DFT results

## NH2/H-terminated Si(100)-(2×1) (one of each per dimer, all NH2 on the same side of the dimer row), intact adsorbed AlMe2Cl, surface concentration Γ = 0.85 nm⁻²
r²SCAN on r²SCAN+rVV10 geometries results
change in the vacuum energy level from the adsorbate-free to the adsorbate-covered surface: 0.66 eV

## surface-hydroxylated m-HfO2(-111) (2.3 OH_t and 2.3 OH_br per nm²), reacted Zr(NMe2)4 (split into C6H18N3Zr (on Hf and O) and C2H7N (with H from the slab, with no bond to the surface)), surface concentration Γ = 0.76 nm⁻²
r²SCAN on r²SCAN+rVV10 geometries results
remark: other products may be lower
change in the vacuum energy level from the adsorbate-free to the adsorbate-covered surface: -0.59 eV

## (101) surface of α-cristobalite SiO2 with a single-silanol density of 4.9 nm⁻², intact adsorbed aniline, surface concentration Γ = 0.61 nm⁻²
r²SCAN on r²SCAN+rVV10 geometries results
change in the vacuum energy level from the adsorbate-free to the adsorbate-covered surface: -0.42 eV

## hydroxyl-terminated α-Al2O3(0001) at a bridging OH coverage of 15.3 nm⁻², reacted F2 (split into F (on O) and HF (with H from the slab, with no bond to the surface)), surface concentration Γ = 0.73 nm⁻²
r²SCAN on r²SCAN+rVV10 geometries results
remark: other products may be lower
change in the vacuum energy level from the adsorbate-free to the adsorbate-covered surface: 0.78 eV

## AlN(10-10), with one NH2 on each top Al and one H on each top N, adsorbed product of the step N-AlEt2* + NH3 → N-AlEt(NH2)* + C2H6 (earlier: AlEt3 monomer binds at N-H and loses Et as C2H6), coverage 1.08 per nm²
r²SCAN on r²SCAN+rVV10 geometries results
remark: the product may have lower forms
change in the vacuum energy level from the adsorbate-free to the adsorbate-covered surface: 0.09 eV

## beta-Si3N4 (0001) (clean surface), intact adsorbed AlMe2Cl, surface concentration Γ = 0.67 nm⁻²
r²SCAN on r²SCAN+rVV10 geometries results
remark: the surface is metastable, as it has a lower form; at best metastable, as a reacted form is lower
change in the vacuum energy level from the adsorbate-free to the adsorbate-covered surface: -0.91 eV

## amorphous InGaZnO4 with 6.9 OH per nm², intact adsorbed InCp, coverage 0.86 per nm²
r²SCAN on r²SCAN+rVV10 geometries results
remark: one small patch, and a learned potential made the glass; the surface is metastable, as it has a lower form; partly dissociated, with a bond stretched by over 18%
change in the vacuum energy level from the adsorbate-free to the adsorbate-covered surface: -0.18 eV

## bare Si0.5Ge0.5(100), with buckled dimers (p(2×2)), intact adsorbed pyridine, coverage 0.82 per nm²
r²SCAN on r²SCAN+rVV10 geometries results
remark: one random arrangement of the alloy
change in the vacuum energy level from the adsorbate-free to the adsorbate-covered surface: -1.29 eV